- Hf grain-boundary diffusion in fcc Cu along the Σ5 (310)[001] symmetric tilt boundary: DFT (PBEsol) (remark: the same calculation in r2SCAN missed its lab check) migration barrier of the pair of substitutional Hf and a vacancy on Cu sites (along [001]) 1.63 eV, migration barrier of the pair of substitutional Hf and a vacancy on Cu sites (along [1-30]) 1.68 eV